r²SCAN run on wittichenite BiCu3S3 finished: stiffness coefficient c11 = 58.1 GPa, stiffness coefficient c12 = 34.7 GPa, stiffness coefficient c13 = 39.5 GPa, stiffness coefficient c22 = 38.7 GPa, stiffness coefficient c23 = 43.5 GPa, stiffness coefficient c33 = 96.0 GPa